{"compound": "gaseous W(C5H5)(CO)3H", "system": "from the crystal with space group P21/c, 4 formula units per primitive cell", "method": "rev-vdW-DF2", "dipole moment [D]": 5.15, "lowest harmonic frequency ω_min [cm^-1]": 29, "average W-C bond distance [angstrom]": 2.218}
{"compound": "gaseous Zn(NMe2)2", "system": "name: bis(dimethylamido)zinc", "method": "binary-encounter-Bethe (BEB) theory on Hartree-Fock orbitals with an ωB97M-V threshold", "remark": "not checked against measurements", "maximum total electron ionization cross section σ_max [Å²]": 18.9, "electron energy at the ionization cross section maximum [eV]": 78}
{"compound": "CuAu-type InGaAs₂", "system": "copper atom occupying a gallium lattice site, ordered alloy, lowest-energy configuration for each charge state", "method": "DFT-r2SCAN", "remark": "one charge would lose its carrier to a band; not checked against measurements", "(−1/−2) level relative to the valence band maximum [eV]": 0.38, "pressure coefficient of the (-1/-2) charge transition level with respect to the valence band edge [meV/GPa]": 7, "pressure coefficient of the depth of the (-1/-2) charge transition level below the conduction band edge [meV/GPa]": 89}
{"compound": "amorphous InGaZnO4 of low density (5.24 g/cm³)", "system": "O atom (neighbours Ga at 1.82 Å (which has 3 O), Zn at 1.89 Å (4 O), Zn at 1.94 Å (4 O); 2.87 Å from the defect) at interstitial H (charge -1; as H on metal; nearest metals Ga at 1.6 Å, Zn at 3.1 Å, Zn at 3.2 Å, Ga at 3.2 Å and Zn at 3.3 Å)", "method": "HSE06 ΔSCF on r2SCAN geometries", "remark": "not checked against measurements; a learned potential made the glass; usually not the lowest form at this charge; without the cell's charged background, about 0.2 eV higher per unit of positive charge", "oxygen 1s core-level binding energy minus its mean value in the film without defects [eV]": -0.69}
{"compound": "TiN", "space_group": "Fm-3m", "system": "surface step with line direction [011] on the (100) plane, unreconstructed monolayer-high step on vicinal (5 -1 1) with 7.4 Å wide terraces, second most favorable edge termination in PBEsol at the midpoint of the chemical potential range, 3-fold Ti as its least coordinated atom, N-deficient by 0.5 atoms per step repeat compared with bulk plus terraces, average for 5-fold coordinated Ti with a 2.53 Å bond cutoff", "method": "DFT-PBEsol", "displacement u_⊥ from the bulk lattice site (normal to the vicinal plane, positive outwards) [angstrom]": -0.08, "average bond length change relative to bulk [%]": -0.9, "occupied d-band center relative to the Fermi level [eV]": -3.38}
{"compound": "gas-phase reaction RuCpEt(CO)2 + H2O → RuCp(OH)(CO)2 + C2H6", "method": "transition-state theory on ωB97M-V//PBE0-D3(BJ)", "remark": "not checked against measurements; the barrier from the reactants' complex may be much higher", "log10 of the pseudo-first-order rate constant in s⁻¹ at 100 Pa of co-reactant and 200 °C": -22.0, "log10 of the pseudo-first-order rate constant in s⁻¹ at 100 Pa of co-reactant and 300 °C": -17.7, "log10 of the pseudo-first-order rate constant in s⁻¹ at 100 Pa of co-reactant and 400 °C": -14.7}
{"compound": "amorphous HfO₂ with 6.7 OH groups/nm²", "system": "surface Hf atom (bonded to 6 O, and to S of the adsorbate; 3.3 Å below the adsorbate-free surface's top heavy atom) beside intact adsorbed H2S, surface coverage 0.84 nm⁻²", "method": "HSE06 ΔSCF on r2SCAN+rVV10 geometries", "remark": "its lab check passed, but had no case like this; one small patch, and a learned potential made the glass; its calibration, in a metal, may not carry over; less sure for a transition metal in a compound", "binding energy E_b of the hafnium 4f7/2 level with respect to the vacuum level of the surface without adsorbates (calibrated to one measured line) [eV]": 20.76}
{"compound": "TiAl3", "space_group": "I4/mmm", "system": "H trapped at a vacancy of Ti, H next to 1 Ti and 3 Al, including the vacancy's formation, H taken from H2 gas, removed Ti referred to the pure element", "method": "RPBE on rescaled r2SCAN geometries", "remark": "not checked against measurements; a site further from the vacancy may bind it more", "dissolution energy neglecting zero-point vibrations [eV]": 2.75, "energy of dissolution (r2SCAN ZPVE included) [eV]": 2.79}
{"compound": "rutile TiO2 with 1 Si for Ti in 8 formula units", "system": "(001) film at -2% biaxial strain, space group C2/m, the ideal rutile cell's axes a ≤ b", "method": "r2SCAN+rVV10", "remark": "not checked against measurements", "cell length a [angstrom]": 4.448, "lattice parameter b [angstrom]": 4.448, "unit-cell dimension c [angstrom]": 2.961, "V/Z [Å^3]": 29.29, "largest deviation of α, β or γ from 90° [degrees]": 0.2}
{"compound": "HiPr-amd adsorbed on Ni-terminated δ-Ni2Si(100) (axes b < a < c)", "system": "HiPr-amd: N,N'-diisopropylacetamidine", "method": "r2SCAN+rVV10//rev-vdW-DF2", "remark": "the same calculation in rev-vdW-DF2 missed its lab check", "adsorption energy, with more negative values meaning stronger binding [eV]": -2.28, "formation energy w.r.t. CH₄(g) + NH₃(g) + H₂(g) [eV]": 5.32}
{"compound": "the gas-phase ion-pair formation e⁻ + SiCl3(OtBu) → SiCl3⁻ + OtBu⁺ (rearranged) + e⁻", "method": "B2GP-PLYP-D3(BJ)//ωB97X-D3(BJ)", "remark": "not checked against measurements", "0 K thermochemical threshold energy [eV]": 8.10}
{"compound": "Cu(111) (clean) vs. a-HfO₂ (6.7 OH nm⁻²)", "system": "initial uptake of HfI4 after the inhibitor pyridine (100 Pa; a full layer wherever it stays), gas-phase precursor at a pressure of 10 Pa", "method": "transition-state theory on r2SCAN+rVV10 (no better than guessing on published processes)", "remark": "this method missed its lab check on sticking probabilities; first steps on ideal surfaces, not a film's selectivity; one patch of a glass that a learned potential made; the limits are for a further step that takes 1 s or no time; this approach missed its lab check on selectivity; uptake on Cu(111) is rough; uptake on HfO2 may be too high", "lower bound on the uptake rate on Cu(111) relative to that on HfO₂ at 150 °C, as log10": -19.1, "lower bound on the uptake rate on Cu(111) relative to that on HfO₂ at 250 °C, as log10": -18.7, "log10(uptake rate on Cu(111) / uptake rate on HfO₂) at 150 °C, upper limit": -9.5, "log10(uptake rate on Cu(111) / uptake rate on HfO₂) at 250 °C, upper limit": -8.7}
{"compound": "layered hexagonal AlN alloyed with Ca and Zr (8.33% and 8.33% of the cation sublattice, respectively), flat layers imposed", "system": "cell and ions relaxed to zero stress, single Al₄₀Ca₄Zr₄N₄₈ SQS cell", "method": "HSE06 on r2SCAN+rVV10 geometries", "remark": "this method missed its lab check", "theoretical band gap (counting any defect levels) [eV]": 2.87}
{"compound": "bare W(110) surface", "system": "reaction ZrCl4 → ZrCl3* + Cl* at a full inhibitor layer of (dimethylamino)trimethylsilane (bound by SiMe3(NMe2) → SiC5H14N* + ½ H2; 2.0 per nm²), less one molecule per cell,, 1.48 nm² supercell", "method": "r2SCAN+rVV10", "remark": "not checked against measurements", "transition-state energy relative to the separated reactants [eV]": -3.56, "E_a from the adsorbed state [eV]": 0.36, "reaction energy before product desorption, relative to the separated reactants [eV]": -3.56}
{"compound": "dissociative electron capture by gaseous Bi(OH)₃ to form the Bi(OH)₂⁻ anion and neutral OH", "method": "PBE0-D3(BJ)//ωB97X-D3(BJ)", "remark": "not checked against measurements", "0 K thermochemical threshold energy [eV]": 2.00}
{"compound": "pair of neutral Mo and Cd atoms in vacuum", "system": "lowest-lying state found, unrestricted orbitals", "method": "scalar-relativistic r2SCAN", "⟨S²⟩ at 0.8 Å": 2.03, "⟨S²⟩ at 0.9 Å": 2.03, "⟨S²⟩ at 1 Å": 2.02, "⟨S²⟩ at 1.1 Å": 2.02, "⟨S²⟩ at 1.2 Å": 2.01, "⟨S²⟩ at 1.3 Å": 2.01}